Compound	Symmetry	Functional	Lowest photon energy with direct absorption coefficient α_dir ≥ 1 μm⁻¹ [eV]	Theoretical absorption edge offset above Eg [eV]	Lowest photon energy with direct absorption coefficient α_dir ≥ 10 μm⁻¹ [eV]	α_direct at λ = 589 nm [per μm]	Ideal PCE at 0.5 μm absorber thickness (direct transitions only) [%]
BiScF6	R-3, no. 148	r²SCAN shifted to the HSE06 gap+SOC	5.78	0.07	5.87	0.00	0.0
CdH3SI3	Pm	r²SCAN shifted to the HSE06 gap+SOC	2.96	0.13	4.21	0.00	5.1